Calculated properties

| crystal | symmetry | system | method | remark | result |
|---|---|---|---|---|---|
| SnSi2O6 | C2 | at 16 GPa | rigid-ion Morse (force field) | - | cell volume per atom 10 A^3/atom |
| Si2GeSn | P-6m2 | +1.2% biaxial strain in the (0001) plane | PET-MAD-S 1.6 (machine-learned potential) | - | cell volume per atom 25 A^3/atom |
| Sn2LaRbO6 | P4/mmm | +1.5% biaxial strain in the (100) plane | DFT-PBEsol | - | cell volume per atom 14 A^3/atom |
| Mn2SrAs2 | P-3m1 | +1% biaxial strain in the (0001) plane | DFT (r2SCAN) | not the ground state | calculated bandgap energy 0.0 eV |
| Sb2SiO5 | Imm2 | - | PBE+D3(BJ) | - | ΔHf -1.4 eV atom⁻¹ |
| TiZrGe2 | Amm2 | -1% biaxial strain in the (001) plane | DFT (LDA) | - | cell volume per atom 16 A^3/atom |
| Cu3Sr2O4I2 | I4/mmm | - | PW91 | - | calculated bandgap energy 0.0 eV |
| GeSi7 | R3 | -4.5% biaxial strain in the (0001) plane, other dimensions held | DFT-PBEsol | doubtful | strain energy Es 53.85 meV/atom |